{"formula": "vacancy-ordered double perovskite Rb₂PdBr₆", "sg": "Fm-3m, No. 225", "xc": "r2SCAN+D3(BJ)-ATM", "theoretical direct gap Eg,dir [eV]": 0.663}
{"formula": "Rh2AgSn2", "sg": "P4/mbm", "case": "(100) surface, 11.3 Å film", "xc": "AM05", "remark": "doubtful: it includes the strain energy of another functional's geometry", "surface energy per unit area [J/m^2]": 1.74}
{"formula": "Cl1 Cu1 I1 O2 Sr2", "sg": "I4mm, No. 107", "xc": "SevenNet-l3i5 (machine-learned potential)", "remark": "without LO-TO splitting", "top zone-centre optical mode [1/cm]": 449}
{"formula": "ordered LiTe₀.₅S₁.₅", "sg": "P2₁/c, No. 14", "xc": "hybrid DFT (HSE06)", "remark": "doubtful: it includes the strain energy of another functional's geometry", "formation energy [eV atom⁻¹]": -0.73}
{"formula": "Ti5GaSb2", "sg": "I4/mcm", "xc": "DFT (r2SCAN)", "cell parameter a [Å]": 10.43, "unit cell dimension c [Å]": 5.183, "experimental value": "a = 10.642, c = 5.327 Å (tetragonal)"}
{"formula": "C1 O5 Sc5(100) slab", "sg": "C2/m, No. 12", "case": "slab thickness = 14.2 Å", "xc": "hybrid DFT (HSE06)", "remark": "doubtful: it includes the strain energy of another functional's geometry", "surface energy per unit area [J/m^2]": 2.54}
{"formula": "Y2ZnIn", "sg": "Fm-3m", "case": "(110) surface, 12.8 Å film", "xc": "DFT (r2SCAN)", "surface energy per unit area [J/m^2]": 1.09}
{"formula": "N8 Sc5 Y3", "sg": "P2/m, No. 10", "xc": "HSEsol", "theoretical largest Eg near the Fermi energy [eV]": 0.846, "theoretical E_LUMO − E_HOMO [eV]": 0.846}
{"formula": "Tl6SI4", "sg": "P4/mnc", "case": "Br substituting for I, 1 in 16", "xc": "hybrid DFT (HSE06)", "theoretical largest Eg near the Fermi energy [eV]": 2.247, "theoretical E_LUMO − E_HOMO [eV]": 2.247, "experimental value": "undoped Tl6SI4 (P4/mnc): band gap = 2.04 eV"}
{"formula": "Fe2 Ir1(100) slab", "sg": "C2/m, No. 12", "case": "slab thickness = 4.2 Å", "xc": "DFT-PBEsol", "surface energy per unit area [J/m^2]": 2.98}
{"formula": "Ba1 La2 O6 Ru1", "sg": "R-3, No. 148", "xc": "PBEsol0", "theoretical largest Eg near the Fermi energy [eV]": 2.767, "theoretical E_LUMO − E_HOMO [eV]": 2.767, "maximum atom-resolved spin moment [μB]": 1.401}
{"formula": "Cu6 Ni1 Zn1", "sg": "P4/mmm, No. 123", "xc": "WC", "DOS within ~0.4 eV of EF [states/eV per atom]": 0.369}